DFT results

Ge₃As₂Te₆ (R3̄m) by HSE06+D3 => volume per atom 25 Å³ per atom